Task: estimate the DFT (PBEsol) result for C<sub>i</sub><sup>×</sup> in Pu2C3-type La<sub>2</sub>C<sub>3</sub> (lanthanum-rich, 40 atoms/cell) (remark: doubtful: it includes the strain energy of another functional's geometry).
Answer: formation energy 2.94 eV

Task: estimate the DFT (PBE) result for a (111) slab of L12 Ni<sub>3</sub>Mn [Pm-3m] (4.0 Å thick).
Answer: net magnetic moment 1.39 μB per atom

Q: What does PBE+D3(BJ) give for ordered AgPTe<sub>1.5</sub>S<sub>1.5</sub> [Cm] (remark: doubtful)?
A: The hole mass (harmonic mean over directions) is 1.190 m_e.

Q: What does HSE03 give for La substituting for Y (10-fold site) in Y4As2S3 [P-6m2] (1 in 12) (remark: doubtful: the k-points may have missed a band edge, or a crossing of bands)?
A: The calculated widest gap near the Fermi level is 0.537 eV and the calculated gap between filled and empty levels is 0.537 eV.

Q: What does DFT-LDA give for a (100) slab of CaPd<sub>2</sub>As<sub>2</sub> [I4/mmm] (6.4 Å thick) (remark: doubtful: it includes the strain energy of another functional's geometry)?
A: The surface energy is 1.13 J/m².

Task: estimate the PET-OMAD-S+D3(BJ) (machine-learned potential) result for Pb substituting for Ga in Y2GaAlN4 [P2/m] (1 in 4).
Answer: substitution energy 2.97 eV

Task: estimate the PET-OMat-S (machine-learned potential) result for Nb<sub>2</sub>WMo<sub>2</sub> [R-3m].
Answer: formation energy -0.07 eV per atom

Q: What does DFT-LDA give for the (11-20) surface of MgPbSSe [R3m] (4.0 Å film)?
A: The electron affinity is 3.26 eV.

Task: estimate the r2SCAN meta-GGA result for a neutral Ta vacancy (site 1 of 2) in HfTa4C5 [Immm] (30-atom cell, from the pure elements) (remark: doubtful: it includes the strain energy of another functional's geometry).
Answer: formation energy 4.28 eV

Task: estimate the rVV10 result for a sheet of tetragonal BiOBr (3L).
Answer: cleavage energy 0.38 J/m²

Task: estimate the DFT (PBEsol) result for Au<sub>Cd</sub> (site 3 of 6) in Cd<sub>6</sub>S<sub>3</sub>SeTe<sub>2</sub> [P3m1] (site fraction 1/18) (remark: doubtful).
Answer: mean distance from the doped site to its 4 nearest neighbours 2.557 Å

Q: What does DFT (PBE) give for a (010) slab of Ru<sub>2</sub>PtNi [C2/m] (5.4 Å thick)?
A: The work function is 4.76 eV.

Q: What does vdW-DF2 give for Nb<sub>2</sub>S<sub>5</sub> [Pmmn]?
A: The calculated band gap is 0.63 eV.

Task: estimate the GFN1-xTB (tight binding) result for B<sub>C</sub> (site 2 of 2) in Si<sub>3</sub>CGe<sub>2</sub> [Cm] (16.7% B-doped).
Answer: density of states within about 0.4 eV of the Fermi level 0.135 states/eV per atom

Q: What does MACE-MPA-0 (machine-learned potential) give for Ag<sub>Ni</sub> (site 2 of 2) in CoNi<sub>4</sub>Si<sub>10</sub> [Immm] (site fraction 1/8)?
A: The substitution energy is 3.52 eV.

Task: estimate the DFT (PBE) result for a (100) slab of Au<sub>4</sub>N<sub>3</sub>F<sub>3</sub> [C2] (17.9 Å thick).
Answer: mean distance to the nearest neighbour 2.014 Å, distance between the film's outermost nuclei 17.56 Å and shortest distance between two atoms 1.858 Å

Q: What does DFT-LDA give for a (110) slab of KMnFeAs<sub>2</sub> [Cmme] (4.9 Å thick)?
A: The net magnetic moment is 0.85 μB per atom.

Task: estimate the PBEsol+D3(BJ) result for 2H-SnS2 [P-3m1].
Answer: formation energy -0.61 eV per atom
Experimentally, it has a formation enthalpy of -153.6 kJ/mol, or -0.5307 eV/atom (hexagonal, 298.15 K).

Q: What does DFT (PBEsol) give for In<sub>2</sub>Ga<sub>2</sub>AsN<sub>3</sub> [Pm]?
A: The density is 6.407 g/cm³, the mean distance to the nearest neighbour is 2.086 Å, the lattice constant a is 5.923 Å, the lattice constant b is 3.411 Å, the lattice constant c is 6.240 Å and the β of the conventional cell is 92.23 °.

Task: estimate the DFT (PBE) result for Ge<sub>N</sub> in zincblende ScN [F-43m] (site fraction 1/16).
Answer: lattice constant a 4.960 Å, mean distance from the doped site to its 4 nearest neighbours 2.572 Å and change in volume per atom 4.077 %

Q: What does WC give for LaYTa2O8 [P2] (remark: doubtful: it includes the strain energy of another functional's geometry)?
A: The formation energy is -3.30 eV per atom.

Q: What does DFT (PBEsol) give for S substituting for N (site 6 of 8) in SiGe5N8 [Cc] (1 in 16)?
A: The calculated widest gap near the Fermi level is 2.299 eV and the calculated gap between filled and empty levels is 0.000 eV.

Q: What does PW91 give for the (110) surface of zinc-blende SiGe [F-43m] (4.0 Å film, hydrogen-capped)?
A: The electron affinity is 2.73 eV.

Task: estimate the DFT (PBEsol) result for the (100) surface plane of NbBiTe4 [#31] (slab thickness = 7.6 Å).
Answer: ionization potential 4.84 eV